Calculated properties

Within r2SCAN, orthorhombic CdCsCuSe2 (Cmme, no. 67) is found to have a formation energy of -0.84 eV/atom.
TaW2S5Se (Cm) was studied in HSE06+D3(BJ), where its formation energy equals -1.03 eV/atom.
tetragonal Ca2GaSr (P4/mmm, no. 123) was studied in PBEsol, where its formation energy equals -0.20 eV/atom.
Within PBEsol, tetragonal Hf5NiRu4 (P4/mmm, no. 123) is found to have a formation energy of -0.68 eV/atom.
Within MACE-MPA-0 (machine-learned potential), a two-dimensional structure of monoclinic Se4SnZr (C2/m, no. 12) (1L) (remark: doubtful: it includes the strain energy of another functional's geometry) is found to have a formation energy of -0.80 eV/atom.
Within PBEsol, monoclinic GeNiP3 (Cc, no. 9) is found to have a formation energy of -0.28 eV/atom.
Within PBEsol, cubic Cu4PtTi (F-43m, no. 216) is found to have a formation energy of -0.29 eV/atom.
In3AlSb4 (R3m) was studied in MS-B86bl, where its formation energy equals -0.11 eV/atom.
orthorhombic AlMg3Pd (Pmmn, no. 59) was studied in r2SCAN, where its formation energy equals -0.33 eV/atom.
tetragonal AuPdTi (I4mm, no. 107) was studied in LDA (remark: doubtful: it includes the strain energy of another functional's geometry), where its formation energy equals -0.63 eV/atom.
A two-dimensional structure of monoclinic Br6CdMn2 (C2/m, no. 12) (1L) was studied in r2SCAN+rVV10, where its formation energy equals -1.31 eV/atom.
cubic Al2CTa3 (P4_132, no. 213) was studied in PBEsol, where its formation energy equals -0.48 eV/atom.
CrFeCo4 (P-1) was studied in r2SCAN (remark: doubtful), where its formation energy equals 0.10 eV/atom.
Within SevenNet-0+D3(BJ) (machine-learned potential), Ba2Sr2Zn3F14 (P3) is found to have a formation energy of -3.24 eV/atom.
MnAl2Ge (Cmcm) was studied in PBEsol, where its formation energy equals -0.18 eV/atom.
rhombohedral AuNSr2 (R3m, no. 160) was studied in LDA (remark: doubtful: it includes the strain energy of another functional's geometry), where its formation energy equals -0.73 eV/atom.